DFT results

Ba2CuO2F2 (I4/mmm) / TM (remark: doubtful: it includes the strain energy of another functional's geometry) / formation energy -2.72 eV atom⁻¹